Simulation summary

Crystal  Space group  Case  Functional  Remark  Result
gas-phase reaction Si(NH2)2(NMe2)2 → Si(NH2)2(NMe2) + NMe2  -  -  a collision-limit estimate on r2SCAN-D4//PBE0-D3(BJ)  not checked against measurements  log10 of an upper bound on the high-pressure rate constant in s⁻¹ at 200 °C -20.2; log10 of an upper bound on the high-pressure rate constant in s⁻¹ at 300 °C -13.1; log10 of an upper bound on the high-pressure rate constant in s⁻¹ at 400 °C -8.0
near-interface Si dangling bond with two C and one N back-bonds at nitrided SiO2 on 4H-SiC(11-20)  -  0.6 Å into the 4H-SiC from interface 2, total charge 0, reaction: Si• + H2O → Si-OH + H  HISS  one path at one site in one model; the bonds that change differ from those named; an end point may not be fully relaxed; not checked against measurements  backward barrier 0.96 eV
monoclinic (P21/c) ZrO2 with Mg on 3.12% of the cation sites and Nb on 6.25% of the cation sites  -  stress-free, one quasi-random Zr29Nb2MgO64 cell  DFT-PBEsol  -  orientationally averaged static dielectric constant, clamped cell 21.5; lowest principal clamped static permittivity ε^S 17.4; ε2^S (static, ε1^S ≤ ε2^S ≤ ε3^S, principal values) 22.6; largest principal static relative permittivity ε^S 24.6
free-standing (110) slab of polar orthorhombic (Pca21) ZrO₂ with 8 cation layers  -  polar axis [001], HF-covered surfaces (1 HF/37 Å² each)  LDA on r2SCAN+rVV10 geometries  not checked against measurements  surface energy (mean of both faces, relative to the crystal and free HF at 0 K) 0.52 J/m^2; formation energy relative to monoclinic P21/c bulk and gas-phase HF at 0 K 191.8 meV per cation; bulk energy difference ΔE, parent phase minus monoclinic (P21/c) phase 40.1 meV per cation; energy of adsorption on the initially bare film, per HF (negative when energetically favoured) -2.782 eV
a-InGaZnO (In:Ga:Zn = 1:1:2)  -  O atom (bonded to 2 In, 1 Ga and 1 Zn at 1.81 to 2.35 Å), non-defective cell, melt-quench realization 4  r2SCAN with semicore states  such values missed their lab check; a learned potential made the glass  nuclear quadrupole coupling constant C_Q of ¹⁷O -3.67 MHz
perovskite SrTiO₃ with 1 substitutional Al_Ti and 1 interstitial H in 4 formula units  -  lowest-energy configuration found, zero stress, space group P1  DFT-PBEsol  not checked against measurements  theoretical E_gap 1.77 eV
beta-silicon nitride  P6₃/m  Snᵢ diffusion, path: the lowest for long-range travel along one line, charge +2  DFT-PBEsol  not checked against measurements  lowest principal component of the activation elastic dipole tensor, transition state minus the orientation average of the ground state (positive if the crystal expands) -0.2 eV; intermediate principal value of the saddle-point elastic dipole tensor relative to the orientation-averaged ground state (positive = expansive) 0.5 eV; maximum eigenvalue of the elastic dipole difference P_saddle − ⟨Pgs⟩, with ⟨ ⟩ the average over orientations (positive = expansive) 0.5 eV
intergranular diffusion of O in fcc Rh along the (321)[1̄11] symmetric tilt CSL boundary (Σ7)  -  -  RPBE  the same calculation in r2SCAN missed its lab check  solute segregation energy from the preferred site in bulk rhodium (negative for binding) -0.94 eV
amorphous organosilicate dielectric (SiCOH) averaging 0.67 methyl groups per silicon atom (simulated as Si₂₇C₁₈O₄₅H₅₄)  -  reaction Si-O + H2 → Si-H + H-O of one molecule with one Si-O bond, bond with the minimum transition-state energy among those sampled  rev-vdW-DF2 on r2SCAN+rVV10 geometries  barely checked against measurements; the glass is a bond-switching model; probably about 0.2 eV too low, to judge by coupled cluster on molecules  energy barrier relative to the most stable pre-reaction complex at the bond 2.28 eV
clean W(110) vs. a-Si₃N₄ bearing 4.3 NH₂/nm² and 4.3 NH/nm²  -  initial uptake of MoCl5 after the inhibitor 1,3-dimethylimidazol-2-ylidene (100 Pa; a full layer wherever it stays), p_precursor = 10 Pa  transition-state theory on optB88-vdW//r2SCAN+rVV10 (no better than guessing on published processes)  r2SCAN+rVV10 missed its lab check on sticking probabilities; first steps on ideal surfaces, not a film's selectivity; one patch of a glass that a learned potential made; the slab has a lower form; this approach missed its lab check on selectivity; uptake on Si3N4 may be too high; uptake on W(110) may be too high  decadic logarithm of the uptake rate ratio r(W(110))/r(Si₃N₄) at 250 °C 0.0; decadic logarithm of the uptake rate ratio r(W(110))/r(Si₃N₄) at 400 °C 0.0; decadic logarithm of the uptake rate ratio r(W(110))/r(Si₃N₄) at 550 °C 0.0
dissociation step *CCHCC → *CHC + *C2 on the (0001) facet of Co  -  -  RPBE//rev-vdW-DF2  not checked against measurements  reaction energy for separately adsorbed reactants and products 0.28 eV
Ga₂O₃ with an amorphous structure  -  Ga atom (neighbours O at 1.87, 1.88, 1.93, 1.98 and 2.02 Å; nearest metal Ga at 2.82 Å; 2.64 Å from the defect) at interstitial H (charge +1; as a hydroxyl; nearest metals Ga at 2.5 Å, Ga at 2.6 Å, Ga at 2.9 Å, Ga at 3.0 Å and Ga at 3.3 Å)  HSE06 ΔSCF on r2SCAN geometries  not checked against measurements; a learned potential made the glass; without the cell's charged background, about 0.2 eV higher per unit of positive charge  Ga 2p BE shift vs. mean Ga BE of the defect-free film 0.36 eV
an isolated pair of neutral Si and Os atoms  -  lowest electronic state found, head-on collision, by centre-of-mass energy  scalar-relativistic LDA  not checked against measurements; lacks spin-orbit coupling, which matters here  distance of closest approach r0 at E = 1 eV 1.604 angstrom; distance of closest approach r0 at E = 3 eV 1.557 angstrom; distance of closest approach r0 at E = 10 eV 1.443 angstrom; distance of closest approach r0 at E = 30 eV 1.264 angstrom; distance of closest approach r0 at E = 100 eV 1.023 angstrom
zinc- and niobium-codoped wurtzite GaN, with 25% and 12.5% of cation sites occupied, respectively  -  zero stress, one Ga₃₀Zn₁₂Nb₆N₄₈ special quasirandom structure (SQS)  r2SCAN+rVV10  -  average effective coordination number of Ga 3.9; average bond length lav of Ga 1.946 angstrom; average effective coordination number of Nb 3.9; average bond length lav of Nb 1.952 angstrom; average effective coordination number of Zn 3.9; average bond length lav of Zn 2.017 angstrom
F atom loss from gaseous FeF(CO)₂ to form Fe(CO)₂  -  -  ωB97M-V//ωB97X-D3(BJ)  not checked against measurements; the double hybrid and the other functionals disagree; a ground state's spin is unsure  bond dissociation energy at 0 K 5.10 eV
indium(III) nitride  -  As at the In position, defect charge of +2  DFT-PBEsol  -  dNN(As–N) 1.87 angstrom; 2nd to 4th shortest As–N interatomic distance 1.87 angstrom
initially bare Pt(111), after adsorbing 11.2 H per nm²  -  removal of one surface atom as PtH(g), 0.80 nm² cell  rev-vdW-DF2//r2SCAN+rVV10  not checked against measurements; an upper bound  E_removal (easiest site found, any ligands from the surface) 5.27 eV
antiparallel bilayer of CdI2-type ZnCl2 on H-MoTe2 sliding from AbA BaC to AbA CbA stacking  -  stacking written from the bottom layer up, anion sites capitalized, lattice mismatch fully accommodated by strain  rev-vdW-DF2  not checked against measurements; sensitive to the choice of valence shells  interlayer adhesion energy in AbA BaC stacking 16.01 meV/Å²; interlayer sliding barrier starting from the AbA BaC configuration 13.82 meV per unit cell; interlayer sliding barrier per unit area starting from the AbA BaC configuration 1.279 meV/Å²; sliding barrier (out of AbA CbA stacking) 7.04 meV per unit cell; maximum shear stress along the interlayer sliding path out of AbA BaC 285 MPa
oxygen vacancy in amorphous Ga–Zn–O (Ga:Zn = 1:5)  -  sample #5 (150 atoms), Fermi level at the CBM, relative to ½O₂  HSE06 (relaxed in HSE06)  a learned potential made the glass; not checked against measurements  sum of the lowest formation energy and the long-range migration barrier, charge +2 4.63 eV
SnH⁻(g) → Sn⁻(g) + H(g)  -  -  ωB97M-V//ωB97X-D3(BJ)  not checked against measurements  D(0 K) 2.52 eV
w-Al₀.₆₇Sc₀.₃₃N(0001) capacitor (Ta(111) electrodes, shorted, V = 0)  -  8 cation planes thick, ordered alloy with zigzag chains of the rarer cation, bcc Ta strained to fit the film, single domain  r2SCAN+rVV10  not checked against measurements; the electrode is strained by up to 5.3%; an electrode reconstructed; an interface reacted  Ez in the film (+z along the out-of-plane polarization) -2.7 MV/cm
gaseous MoO2S⁻  -  doublet, anion of: dioxosulfidomolybdenum  ωB97X-D3(BJ)  -  zero-point energy 0.186 eV
single lithium adatom on suspended monolayer HfSe₂ (1T polytype) without defects  -  at the top of the penetration barrier  r2SCAN+rVV10  the spin state depends on the k-mesh  Hirshfeld magnetic moment of Li 0.00 μ_B; net spin moment 1 μ_B
flat, uncovered (010) face of ScSi in the CrB structure, ending in a layer of Sc atoms  -  (Si) subsurface layer 0.58 Å below the top layer as cut, p(1×1) cell  r2SCAN + Boltzmann transport  this method missed its lab check on pure metals  degree of diffuse electron scattering, 1 - p (0 when purely specular) 0.033; thickness-normalized surface resistivity contribution, Δρ·t per surface, thick film, current-direction average 1.21 μΩ cm nm; Δρ·d per surface, thick-film limit, I ∥ [001] 1.38 μΩ cm nm; Δρ·d per surface, thick-film limit, I ∥ [100] 1.04 μΩ cm nm; surface diffuseness 1 − p of the unrelaxed structure (0 = fully specular) 0.031; Δρ·d per surface, thick-film limit, p = 0 36.29 μΩ cm nm